Task: estimate the HSE06 result for a monoclinic Ba3P4Sn2(100) slab (P2_1/c) (terminated by Ba (out of BaSn), with a half-occupied layer of P, a half-occupied layer of P, Sn, 2 Ba, Sn (out of BaSn) and P beneath, from the bulk band edges) (remark: The ionisation energy lies outside the usual range, so it may be wrong).
Answer: IP 1.8 eV

Q: What does HSE06 give for the (101) surface of Cu2GaAlS4 (I-4) (ending in Cu over S, Cu, S and Al, from the bulk band edges)?
A: The IP is 6.0 eV.

Q: What does r2SCAN give for the (100) surface of KLi2BO3 (Pnma) (ending in K over O, from the bulk band edges)?
A: The IP is 4.6 eV.

Q: What does HSE06 give for the (010) surface of LiLa4NiO8 (Cmmm) (ending in 2 O over 2 La, from the bulk band edges)?
A: The IP is 5.5 eV.